Calculated properties

O adatom defect in free-standing monolayer GaS by r2SCAN+rVV10 (remark: the same atoms are lower as another defect; not checked against measurements) => neutral defect formation energy referenced to O2 gas -0.16 eV
B adatom on a freestanding 2H-MoS2 monolayer by rev-vdW-DF2 (remark: the same atoms are lower as another defect; not checked against measurements) => E_f (q = 0) vs. α-B 3.46 eV
Fe substituting for W in free-standing monolayer 2H-WS2 by HSE (remark: a hybrid suits the metal reservoir poorly; not checked against measurements) => formation energy in the neutral charge state with bulk bcc Fe and bcc W as references 3.40 eV
freestanding 2H-phase WSe2 monolayer with one Se atom replaced by W under 2% in-plane biaxial tension by r2SCAN+rVV10 (remark: not checked against measurements) => formation energy when neutral (from bcc W and solid Se) 6.31 eV, formation energy at q = 0 under tungsten-rich conditions 5.51 eV, formation energy at q = 0 under selenium-rich conditions 7.89 eV
Pd substituting for Se in free-standing monolayer 2H-MoSe2 by r2SCAN+rVV10 (remark: a lower bound, as the guest's own compounds aren't counted; not checked against measurements) => E_form of the neutral defect, Mo-rich, Pd reference: fcc bulk 1.67 eV, E_form of the neutral defect, Se-rich, Pd reference: fcc bulk 2.69 eV
Ni_Pd point defect in a free-standing Cairo-pentagonal PdSe2 monolayer by HSE (remark: a hybrid suits the metal reservoir poorly; not checked against measurements) => formation energy when neutral (from fcc Ni and fcc Pd) 0.37 eV
S-site C in free-standing 1T-HfS2 single layer by r2SCAN+rVV10 (remark: the same atoms are lower as another defect; a lower bound, as the guest's own compounds aren't counted; not checked against measurements) => E_form (neutral), Hf-rich, C from graphite 2.75 eV, E_form (neutral), S-rich, C from graphite 5.36 eV
vacancy of As beside a vacancy of As in free-standing monolayer arsenene (buckled honeycomb) by HSE (remark: depends on the cell's size; not checked against measurements) => E_f(q = 0), referenced to bulk As 2.56 eV, formation energy when neutral (with As from the monolayer itself) 2.51 eV
Se-site Sb in free-standing 1T-PtSe2 single layer by HSE (remark: a hybrid suits the metal reservoir poorly; not checked against measurements) => neutral-defect formation energy with μ_Sb and μ_Se from solid Sb and solid Se 1.19 eV
Ta_Mo–H_ad complex in free-standing monolayer 2H-MoTe2 by HSE (remark: the same atoms are lower as another defect; a lower bound, as the guest's own compounds aren't counted; not checked against measurements) => E_f(X⁰) under Mo-rich conditions (μ_Ta from bulk bcc Ta, μ_H from gas-phase H2) 0.23 eV, E_f(X⁰) under Te-rich conditions (μ_Ta from bulk bcc Ta, μ_H from gas-phase H2) -0.77 eV
In_Sn in a puckered SnSe single layer without substrate by HSE (remark: a lower bound, as the guest's own compounds aren't counted; not checked against measurements) => neutral defect formation energy under Sn-rich conditions, with μ_In referenced to solid In 0.35 eV, neutral defect formation energy under Se-rich conditions, with μ_In referenced to solid In -0.44 eV
In on B's site beside an adatom of H in free-standing monolayer h-BN by rev-vdW-DF2 (remark: depends on the cell's size; a lower bound, as the guest's own compounds aren't counted; not checked against measurements) => formation energy when neutral (B-rich, with In from solid In and H from H2 gas) 5.39 eV, formation energy when neutral (N-rich, with In from solid In and H from H2 gas) 2.84 eV